DFT results

With r2SCAN, we obtain for a Ga atom (bonded to 4 O; 3.47 Å from the defect) at an O vacancy (charge 0; the missing O was bonded to 3 Ga; nearest metals Ga at 1.5 Å, Ga at 1.7 Å, Ga at 2.5 Å, Ga at 3.3 Å and Ga at 3.5 Å) in amorphous In-Ga-Zn oxide (In:Ga:Zn = 1:4:1) (remark: such values missed their lab check; a learned potential made the glass) a ⁷¹Ga C_Q of 13.1 MHz and an asymmetry ηQ of the quadrupole coupling tensor of 0.40. With r2SCAN, we obtain for a Ga atom (bonded to 4 O at 1.80 to 1.89 Å) (the higher in coupling of 2 such) in amorphous Ga-Zn oxide (Ga:Zn = 1:5) (defect-free, quenched sample 3) (remark: such values missed their lab check; a learned potential made the glass) a ⁷¹Ga C_Q of 10.8 MHz and an asymmetry ηQ of the quadrupole coupling tensor of 0.33. Calculations on a Ga atom (with a share of the trapped electrons; neighbours O at 1.91, 2.09, 2.18 and 2.27 Å; nearest metal Zn at 2.58 Å; 1.52 Å from the defect) at an O vacancy with one H 2.4 Å away (charge -1; as H on metal; the missing O was bonded to 2 Ga and 1 Zn; the metals nearest to the vacant site are Ga at 1.5 Å, Zn at 1.7 Å, Ga at 2.1 Å, Ga at 2.6 Å and Ga at 2.9 Å) in amorphous oxide of Ga and Zn in the atomic ratio 5:1 with HSE06 on r²SCAN geometries (remark: such values missed their lab check; a learned potential made the glass; metals trap two of the electrons) yield a ⁷¹Ga C_Q of -24.0 MHz and an asymmetry ηQ of the quadrupole coupling tensor of 0.67. Calculations on a Ga atom (bonded to 5 O; 3.90 Å from the defect) at interstitial H (charge -1; as a hydroxyl; nearest metals Ga at 2.2 Å, Ga at 2.4 Å, In at 2.7 Å, In at 3.0 Å and Ga at 3.2 Å) in amorphous oxide of In and Ga in the atomic ratio 1:5 with HSE06 on r²SCAN geometries (remark: such values missed their lab check; a learned potential made the glass; metals trap two of the electrons, and in HSE06 such forms are almost never as stable as charge +1; includes a lasting rearrangement of the glass) yield a ⁷¹Ga C_Q of -29.9 MHz. With LAK on r²SCAN geometries, we obtain for a Ga atom (neighbours O at 1.91, 1.93, 1.94, 2.03, 2.09 and 2.20 Å; nearest metal Ga at 2.78 Å; 3.76 Å from the defect) at an O vacancy (charge +2; the missing O was bonded to 3 Ga; nearest metals Ga at 1.9 Å, Ga at 2.2 Å, Ga at 2.6 Å, In at 2.8 Å and Ga at 3.1 Å) in amorphous oxide of In and Ga in the atomic ratio 1:2 (remark: such values missed their lab check; a learned potential made the glass; includes a lasting rearrangement of the glass) a ⁷¹Ga C_Q of -18.6 MHz and an asymmetry ηQ of the quadrupole coupling tensor of 0.63. Calculations on a Ga atom (bonded to 5 O; 3.32 Å from the defect) at an O vacancy (charge +2; the missing O was bonded to 3 Ga; nearest metals Ga at 1.6 Å, Ga at 2.1 Å, Ga at 2.2 Å, Ga at 3.1 Å and Ga at 3.3 Å) in amorphous Ga2O3 with r2SCAN (remark: such values missed their lab check; a learned potential made the glass; includes a lasting rearrangement of the glass) yield a ⁷¹Ga C_Q of 26.7 MHz and an asymmetry ηQ of the quadrupole coupling tensor of 0.49. With LAK on r²SCAN geometries, we obtain for a Ga atom (bonded to 4 O; 3.25 Å from the defect) (the 2nd highest in coupling of 3 such) at interstitial H (charge -1; as a hydroxyl; nearest metals Ga at 2.4 Å, Zn at 2.4 Å, In at 2.7 Å, Ga at 3.0 Å and Ga at 3.0 Å) in amorphous mixed oxide of indium, gallium and zinc in the atomic proportions 1:3:2 (remark: such values missed their lab check; a learned potential made the glass; metals trap two of the electrons, and in HSE06 such forms are almost never as stable as charge +1) a ⁷¹Ga C_Q of 14.5 MHz. Calculations on a Ga atom (with a share of the trapped electrons; neighbours O at 1.86, 1.90 and 1.98 Å; nearest metal Zn at 2.44 Å; 3.14 Å from the defect) at an O vacancy holding one H (charge -1; as H on metal; the missing O was bonded to 2 Ga and 1 Zn; nearest metals Zn at 1.7 Å, Ga at 1.9 Å, Zn at 2.5 Å, Zn at 3.0 Å and Ga at 3.1 Å) in amorphous oxide of Ga and Zn in the atomic ratio 1:1 with LAK on r²SCAN geometries (remark: such values missed their lab check; a learned potential made the glass; metals trap two of the electrons; includes a lasting rearrangement of the glass) yield a ⁷¹Ga C_Q of -28.2 MHz and an asymmetry ηQ of the quadrupole coupling tensor of 0.64. With r2SCAN, we obtain for a Ga atom (bonded to 4 O; 3.53 Å from the defect) at interstitial H (charge -1; as H on metal; nearest metals Ga at 1.5 Å, Ga at 2.5 Å, Ga at 2.8 Å, Ga at 3.0 Å and Ga at 3.1 Å) in amorphous Ga-Zn oxide (Ga:Zn = 2:1) (remark: such values missed their lab check; a learned potential made the glass; usually not the lowest form at this charge) a ⁷¹Ga C_Q of -15.3 MHz and an asymmetry ηQ of the quadrupole coupling tensor of 0.40. Calculations on a Ga atom (neighbours O at 1.81, 1.83, 1.84 and 1.89 Å; nearest metal In at 2.97 Å; 2.3 Å from the defect) at an O vacancy (charge +2; the missing O was bonded to 1 In and 2 Ga; nearest metals Ga at 2.2 Å, Ga at 2.3 Å, In at 2.5 Å, Ga at 2.8 Å and Ga at 3.6 Å) in amorphous oxide of In and Ga in the atomic ratio 1:1 with r2SCAN (remark: such values missed their lab check; a learned potential made the glass) yield a ⁷¹Ga C_Q of -21.0 MHz and an asymmetry ηQ of the quadrupole coupling tensor of 0.80. With LAK on r²SCAN geometries, we obtain for a Ga atom (bonded to 5 O; 2.58 Å from the defect) at an O vacancy (charge 0; the missing O was bonded to 1 In, 1 Ga and 1 Zn; nearest metals Zn at 1.5 Å, In at 1.6 Å, Ga at 2.6 Å, Ga at 3.3 Å and In at 3.7 Å) in amorphous InGaZnO4 (cooled at 3 K/ps) (remark: such values missed their lab check; a learned potential made the glass) a ⁷¹Ga C_Q of 24.6 MHz. With HSE06 on r²SCAN geometries, we obtain for a Ga atom (bonded to 4 O; 3.85 Å from the defect) at an O vacancy (charge +2; the missing O was bonded to 2 In and 1 Ga; nearest metals In at 2.5 Å, Ga at 2.6 Å, In at 2.6 Å, In at 3.2 Å and In at 3.5 Å) in amorphous mixed oxide of indium, gallium and zinc in the atomic proportions 4:1:1 (remark: such values missed their lab check; a learned potential made the glass) a ⁷¹Ga C_Q of 16.0 MHz. With LAK on r²SCAN geometries, we obtain for a Ga atom (bonded to 4 O and 1 H; to 4 O without the defect; 1.94 Å from the defect) at an O vacancy with one H 2.6 Å away (charge -1; as H on metal; the missing O was bonded to 3 In; the metals nearest to the vacant site are In at 1.5 Å, In at 2.0 Å, In at 2.3 Å, Ga at 3.1 Å and Zn at 3.2 Å) in amorphous mixed oxide of indium, gallium and zinc in the atomic proportions 2:3:1 (remark: such values missed their lab check; a learned potential made the glass; metals trap two of the electrons, and in HSE06 such forms are almost never as stable as charge +1) a ⁷¹Ga C_Q of -19.3 MHz. With HSE06 on r²SCAN geometries, we obtain for a Ga atom (bonded to 5 O; 2.32 Å from the defect) at interstitial H (charge -1; as a hydroxyl; nearest metals Ga at 2.3 Å, Zn at 2.4 Å, In at 2.7 Å, Zn at 2.8 Å and In at 2.9 Å) in amorphous mixed oxide of indium, gallium and zinc in the atomic proportions 5:1:3 (remark: such values missed their lab check; a learned potential made the glass; it may ionize in a larger cell; metals trap two of the electrons, and in HSE06 such forms are almost never as stable as charge +1; includes a lasting rearrangement of the glass) a ⁷¹Ga C_Q of -19.5 MHz. Calculations on a Ga atom (bonded to 4 O; 3.65 Å from the defect) at interstitial H (charge +1; as a hydroxyl; nearest metals Zn at 2.3 Å, Zn at 2.4 Å, Ga at 2.5 Å, Zn at 2.5 Å and Zn at 2.5 Å) in amorphous Ga-Zn oxide (Ga:Zn = 1:2) with r2SCAN (remark: such values missed their lab check; a learned potential made the glass) yield a ⁷¹Ga C_Q of -20.2 MHz and an asymmetry ηQ of the quadrupole coupling tensor of 0.60. Calculations on a Ga atom (bonded to 5 O at 1.90 to 2.00 Å) in amorphous In-Ga-Zn oxide (In:Ga:Zn = 3:2:1) (defect-free, quenched sample 3) with HSE06 on r²SCAN geometries (remark: such values missed their lab check; a learned potential made the glass) yield a ⁷¹Ga C_Q of 20.4 MHz. Calculations on a Ga atom (bonded to 4 O; 3.20 Å from the defect) at an O vacancy holding two H (charge +2; as one H on metal and a hydroxyl; the missing O was bonded to 4 Zn; nearest metals Zn at 1.8 Å, Zn at 2.1 Å, Zn at 2.7 Å, Zn at 2.9 Å and Ga at 3.5 Å) in amorphous mixed oxide of indium, gallium and zinc in the atomic proportions 1:3:6 with LAK on r²SCAN geometries (remark: such values missed their lab check; a learned potential made the glass) yield a ⁷¹Ga C_Q of -15.8 MHz. With HSE06 on r²SCAN geometries, we obtain for a Ga atom (neighbours O at 1.89, 1.89, 1.92 and 2.00 Å; H at 1.81 Å; nearest metal In at 3.11 Å; 1.81 Å from the defect) at an O vacancy holding one H (charge +1; as H on metal; the missing O was bonded to 3 In and 1 Ga; nearest metals Ga at 2.0 Å, In at 2.1 Å, In at 2.2 Å, In at 2.4 Å and In at 3.6 Å) in amorphous oxide of In and Ga in the atomic ratio 3:1 (remark: such values missed their lab check; a learned potential made the glass) a ⁷¹Ga C_Q of 17.7 MHz and an asymmetry ηQ of the quadrupole coupling tensor of 0.51. Calculations on a Ga atom (bonded to 5 O; 3.81 Å from the defect) at an O vacancy holding one H (charge +1; as H on metal; the missing O was bonded to 4 In; nearest metals In at 2.0 Å, In at 2.2 Å, In at 2.3 Å, In at 2.6 Å and In at 3.6 Å) in amorphous oxide of In and Ga in the atomic ratio 2:1 with r2SCAN (remark: such values missed their lab check; a learned potential made the glass; the sign means little, as η is near 1) yield a ⁷¹Ga C_Q of -7.0 MHz and an asymmetry ηQ of the quadrupole coupling tensor of 0.95.